Calculations on CsOsF6 (R-3) (-3% uniaxial strain along [1-100]) with r2SCAN+D3(BJ)-ATM yield a largest spin moment on one atom of 1.672 μB, an energy relative to the unstrained cell of 1.695 meV/atom and a uniaxial stress, positive in tension of -1.114 GPa.
With DFT-r2SCAN, we obtain for Ca2Ag3AuIn2 (P-4m2) a volume of 21 Å³/atom.
Calculations on trigonal CHf2N4 (#164) with DFT (LDA) yield a calculated band gap of 2.5 eV.
Calculations on Zr3N4 (R-3m) with PBEsol on HSE06 bands with spin–orbit coupling (remark: doubtful: a label or description may not fit the structure that was computed) yield an electron mobility at 300 K (mean over directions) of 41.84 cm²/(V s).
Calculations on CsLiO (P4/nmm) with RPA@r2SCAN (remark: doubtful: it includes the strain energy of another functional's geometry) yield a formation energy of -1.6 eV/atom.
Calculations on cubic double perovskite strontium aluminum niobate with DFT-r2SCAN yield a volume of 12 Å³/atom.
With CHGNet 0.3.0+D3(BJ) (machine-learned potential), we obtain for trigonal ordered Mg0.5Cd0.5S (#156) (uniaxial strain ε = -1% along [1-100]) a volume of 24 Å³/atom.
Calculations on tetragonal Si2W3 (#127) with DFT-r2SCAN yield a density of states within about 0.2 eV of the Fermi level of 0.446 states/eV per atom.
Calculations on tetragonal CHfInSc2 (#123) (uniaxial strain ε = +1.5% along [110]) with DFT-PBEsol yield a lowest optical phonon at the zone centre (negative if imaginary) of 116.6 cm⁻¹.
With DFT-PBEsol, we obtain for trigonal AsB3InP3 (#156) a formation energy of 0.0 eV/atom.
With DFT-PBEsol, we obtain for cubic Ag3FO4S (#215) (constrained to the Ag3SeO4F lattice) a calculated smallest direct gap of 1.640 eV.
Calculations on rhombohedral ordered HfGa0.5Al1.5 (#166) with HISS yield a density of states within about 0.2 eV of the Fermi level of 0.224 states/eV per atom.
With DFT (LDA), we obtain for monoclinic magnesium pyrovanadate (Mg2V2O7) (#12) a formation energy of -2.7 eV/atom. When Mg2V2O7 (phase not stated) is measured, the formation enthalpy is -2836 kJ/mol (298 K).
With revTPSS, we obtain for tetragonal Ag2CuMo2 (#107) (+2.4% uniaxial deformation along [001], cell otherwise fixed) a calculated band gap of 0.0 eV.
Calculations on trigonal CsH6IrPb (#156) with DFT-PBEsol (remark: without LO-TO splitting) yield a highest zone-center phonon frequency of 2026 cm-1.
With DFT-PBEsol, we obtain for triclinic As2CaMg3N6 (#1) a lowest optical phonon at the zone centre (negative if imaginary) of 171.2 cm⁻¹, a mean electronic relative permittivity of 4.937 and a long-wavelength refractive index (mean over directions) of 2.222.